## reaction Ir(Me-amd)(CO)* → Ir(CO)* + Me-amd* on Al/Ir-terminated IrAl(110), Me-amd: N,N'-dimethylacetamidinate
optB88-vdW//rev-vdW-DF2 results
remark: the same calculation in rev-vdW-DF2 missed its lab check
activation barrier from the adsorbed reactant: 0.47 eV

## gaseous GeH2(OH2), name: aquadihydridogermanium
ωB97M-V without VV10//ωB97X-D3(BJ) results
dipole moment: 3.39 D